Simulation summary

Li6PO5Br [F-43m] (+1.5% biaxial strain in the (001) plane) was studied in DD-PBE0, where its theoretical lowest direct bandgap equals 8.580 eV.
CO2 [Pa-3] (at 1.5 GPa) was studied in GW (G0W0@PBE), where its theoretical lowest direct bandgap equals 10.62 eV.